DFT (r2SCAN) predicts that interstitial Cu in MgO (space group Fm-3m) (charge +1) (remark: rough, as an atom is too loosely held to be harmonic) has a spring constant along the Cu–O axis for each of the 4 nearest O atoms of 8.1 eV/Å² and a spring constant along the Cu–Mg axis for each of the 4 nearest Mg atoms of 9.1 eV/Å².
DFT-PBEsol gives the Cu interstitial in sapphire (alumina) (charge +1) (remark: rough, as an atom is too loosely held to be harmonic) a spring constant along the Cu–O axis for each of the 6 nearest O atoms of 4.3 eV/Å² and a spring constant along the Cu–Al axis for each of the 2 nearest Al atoms of 8.9 eV/Å².